{"compound": "reduced-density amorphous InGaZnO4 (ρ = 5.53 g cm⁻³)", "system": "O atom (bonded to 1 In, 1 Ga and 1 Zn; 3.45 Å from the defect) at interstitial H (charge -1; as a hydroxyl; nearest metals In at 2.5 Å, Ga at 2.5 Å, Ga at 2.6 Å, Zn at 2.6 Å and In at 3.1 Å)", "method": "r²SCAN", "remark": "not checked against measurements; a learned potential made the glass; metals trap two of the electrons, and in HSE06 such forms are almost never as stable as charge +1; includes a lasting rearrangement of the glass; without the cell's charged background, about 0.2 eV higher per unit of positive charge; with the core hole its sign may differ", "initial-state O 1s core-level shift (CLS) from the mean O binding energy in the defect-free film [eV]": -0.38, "initial-state O 1s core-level binding energy shift relative to the same atom in the defect-free structure [eV]": 0.01}